r²SCAN+SOC gives Ga substituting for Al in In3Al3SbP2As3 (space group P31m) (1 in 9) (remark: doubtful: it includes the strain energy of another functional's geometry) an energy of substitution of 0.4 eV. RPBE predicts that Ti on the Bi site in BiLi2NbO6 (space group No. 148) (substituted fraction x = 1/4) (remark: doubtful: it includes the strain energy of another functional's geometry) has an energy of substitution of -6.6 eV. DFT (PBE) gives C substituting for P in Ca3PCl3 (space group Pm-3m) (1 in 4) an energy of substitution of 4.8 eV. DFT (PBEsol) predicts that Cu substituting for Co in CoP3 (space group Im-3) (1 in 8) has an energy of substitution of 2.9 eV. DFT (PBE) predicts that N on the O site (next to 2 Nb) in NbO5Ta (space group No. 10) (substituted fraction x = 1/20) has an energy of substitution of 4.6 eV. PBE+D3(BJ) gives N on the C site (site 2 of 5) in CSi (space group No. 156) (substituted fraction x = 1/20) (remark: doubtful: it includes the strain energy of another functional's geometry) an energy of substitution of -0.4 eV. PBE+D3(BJ) gives As on the S site (next to 1 Ti and 2 Zr) in S2Se2TiZr (space group No. 6) (substituted fraction x = 1/8) an energy of substitution of 2.2 eV. PET-OMat-S+D3(BJ) (machine-learned potential) gives Nb on the W site in MoS4W (space group No. 187) (substituted fraction x = 1/4) an energy of substitution of -0.8 eV.